Within GGA-PBEsol, Ba2ScNbO6 in Pmm2 is found to have a lattice parameter a of 4.083 angstrom, a cell parameter along the b axis of 8.223 angstrom, a c-axis lattice parameter of 4.128 angstrom, a density ρ of 6.093 g/cm³ and an average nearest-neighbour interatomic distance of 2.141 angstrom.
Within DFT-LDA, ordered Mg₀.₇₅Zn₀.₂₅O in Pm3̄m is found to have a calculated minimum direct band gap of 3.715 eV.